With HSE06 hybrid DFT, we obtain for the (110) surface of La3Ba [P4/mmm] (5.2-Å-thick slab) a density of states within about 0.2 eV of the Fermi level of 1.162 states/eV per atom.